{"compound": "Sc₃Pd₂In₃", "space_group": "P-62m, No. 189", "system": "In_Sc (q = 0), cell size N_atoms = 24", "method": "HISS", "N(E) within ~0.4 eV of EF [states/eV per atom]": 0.431}
{"compound": "HfTiMoCu", "space_group": "P4mm, No. 99", "system": "V_Mo (q = 0), cell size N_atoms = 32", "method": "HISS", "N(E) within ~0.4 eV of EF [states/eV per atom]": 0.688}
{"compound": "Ca₂Ru₂O₇", "space_group": "Imma, No. 74", "method": "r2SCAN", "remark": "doubtful", "N(E) within ~0.4 eV of EF [states/eV per atom]": 0.222, "DOS spin polarization near EF [%]": 49.81}
{"compound": "Nb₂Mo₆CN₇", "space_group": "P3m1, No. 156", "method": "rev-vdW-DF2", "N(E) within ~0.4 eV of EF [states/eV per atom]": 0.321}
{"compound": "Nb3Se2", "system": "neutral Nb vacancy (10-fold site) in a sheet, 45-atom cell", "method": "HSEsol", "N(E) within ~0.4 eV of EF [states/eV per atom]": 0.319}
{"compound": "Ta₃AlC₂ MAX phase", "method": "MS2", "N(E) within ~0.4 eV of EF [states/eV per atom]": 0.183}
{"compound": "Hf₂VTe₆", "space_group": "P-1, No. 2", "system": "In_V, 1 in every 4 substituted", "method": "MS-PBEl", "N(E) within ~0.4 eV of EF [states/eV per atom]": 0.382, "DOS spin polarization near EF [%]": 28.30, "net magnetic moment of the simulation cell (spin only) [Bohr magnetons]": 5.104, "max. atomic spin moment ms [Bohr magnetons]": 1.855}
{"compound": "CaLa₃Se₄", "space_group": "Pm-3m, No. 221", "system": "Ca_Se (q = 0) (next to 6 La), cell size N_atoms = 32", "method": "PBEsol", "N(E) within ~0.4 eV of EF [states/eV per atom]": 0.507}
{"compound": "Nb₂AuC", "space_group": "R-3m, No. 166", "method": "HSE06", "N(E) within ~0.4 eV of EF [states/eV per atom]": 0.409}
{"compound": "Ta₂NbMoB₄", "space_group": "Amm2, No. 38", "method": "r2SCAN+SOC", "N(E) within ~0.4 eV of EF [states/eV per atom]": 0.301}
{"compound": "HfTaW₂Si₂", "space_group": "Fmm2, No. 42", "system": "Ti_W, Ti doping level: 8.33%", "method": "PBEsol", "N(E) within ~0.4 eV of EF [states/eV per atom]": 0.659}
{"compound": "SrPtZn", "space_group": "P-6m2, No. 187", "system": "Hg_Zn, 1 in every 8 substituted", "method": "r2SCAN+rVV10", "N(E) within ~0.4 eV of EF [states/eV per atom]": 0.383}
{"compound": "Ba₂TiMoO₆", "space_group": "I4/mmm, No. 139", "system": "S_O, 1 in every 18 substituted", "method": "HSE06", "remark": "doubtful: the cells may differ in a second way, such as a distortion that only some of them made, so their differences needn't come from the stated change", "N(E) within ~0.4 eV of EF [states/eV per atom]": 0.178}
{"compound": "Sr₃Pd₄Sb₄", "space_group": "Pmmm, No. 47", "system": "Pd_Sb (q = 0) (10-fold site), cell size N_atoms = 33", "method": "HSE06", "N(E) within ~0.4 eV of EF [states/eV per atom]": 0.264}
{"compound": "Ti₄N₃", "space_group": "Cmmm, No. 65", "system": "Tiᵢ (q = 0), cell size N_atoms = 28", "method": "r2SCAN", "N(E) within ~0.4 eV of EF [states/eV per atom]": 0.475}
{"compound": "V₃AlN", "space_group": "Cmcm, No. 63", "method": "HSE06", "N(E) within ~0.4 eV of EF [states/eV per atom]": 0.493}
{"compound": "Pt3Al", "space_group": "P4/mbm", "system": "Be substituting for Pt (site 3 of 3), 1 in 24", "method": "LDA", "N(E) within ~0.4 eV of EF [states/eV per atom]": 0.498}
{"compound": "NiCu2Sn4", "space_group": "R-3m", "method": "PBEsol", "N(E) within ~0.4 eV of EF [states/eV per atom]": 0.403}
{"compound": "HfPtGa₆", "space_group": "R-3m, No. 166", "system": "Ta_Hf, Ta doping level: 25%", "method": "mBEEF", "N(E) within ~0.4 eV of EF [states/eV per atom]": 0.306}
{"compound": "TaV5", "space_group": "P2/m", "method": "MVS", "N(E) within ~0.4 eV of EF [states/eV per atom]": 1.462}
{"compound": "β1-Cu3Al", "space_group": "Fm-3m", "method": "optB88-vdW", "N(E) within ~0.4 eV of EF [states/eV per atom]": 0.267}
{"compound": "Cu₃SbS₄", "space_group": "Pmn2₁, No. 31", "system": "Zn_Cu (site 1 of 2), 1 in every 12 substituted", "method": "optPBE-vdW", "N(E) within ~0.4 eV of EF [states/eV per atom]": 0.350}
{"compound": "Ti₂Cl₃I₃", "space_group": "P-62m, No. 189", "system": "Te_I, 1 in every 9 substituted", "method": "rVV10", "N(E) within ~0.4 eV of EF [states/eV per atom]": 0.877}
{"compound": "Pd₉CuSn₂", "space_group": "P4/mmm, No. 123", "system": "As_Sn, 1 in every 4 substituted", "method": "optPBE-vdW", "N(E) within ~0.4 eV of EF [states/eV per atom]": 0.850}